hybrid DFT (HSE06) predicts that ordered Mg2Si0.5Ge0.5 (P4/mmm) has a ΔE_mix vs. Fm-3m Mg2Ge and Fm-3m Mg2Si of 0.171 meV/atom.